{"compound": "ZnLuCsS3", "space_group": "Cmcm", "method": "r2SCAN+rVV10", "binding energy of a hydrogen-like donor [meV]": 151.97, "orbital radius of a hydrogen-like donor [Å]": 5.2, "static permittivity that screens a point charge": 9.7}
{"compound": "ZnCdS2", "space_group": "P-4m2", "method": "r2SCAN", "binding energy of a hydrogen-like donor [meV]": 32.4, "orbital radius of a hydrogen-like donor [Å]": 24.7, "static permittivity that screens a point charge": 9.0}
{"compound": "wurtzite ZnS", "method": "r2SCAN+rVV10", "binding energy of a hydrogen-like donor [meV]": 42.5, "orbital radius of a hydrogen-like donor [Å]": 20.4, "static permittivity that screens a point charge": 8.3}
{"compound": "chalcopyrite SnBeP2", "method": "r2SCAN", "binding energy of a hydrogen-like donor [meV]": 44.7, "orbital radius of a hydrogen-like donor [Å]": 13.1, "static permittivity that screens a point charge": 11.7}
{"compound": "ZnMg2S3", "space_group": "Cc", "method": "r2SCAN+rVV10", "binding energy of a hydrogen-like donor [meV]": 82.2, "orbital radius of a hydrogen-like donor [Å]": 12.73, "static permittivity that screens a point charge": 6.9}
{"compound": "CuGa3As2Te2", "space_group": "P-4m2", "method": "r2SCAN", "binding energy of a hydrogen-like donor [meV]": 2.9, "orbital radius of a hydrogen-like donor [Å]": 172.9, "static permittivity that screens a point charge": 14.5}
{"compound": "In2BeSe4", "space_group": "I-4", "method": "r2SCAN+rVV10", "binding energy of a hydrogen-like donor [meV]": 26.2, "orbital radius of a hydrogen-like donor [Å]": 27.2, "static permittivity that screens a point charge": 10.1}
{"compound": "ZnCaSi2O6 clinopyroxene", "method": "r2SCAN", "binding energy of a hydrogen-like donor [meV]": 97.7, "orbital radius of a hydrogen-like donor [Å]": 8.2, "static permittivity that screens a point charge": 9.2}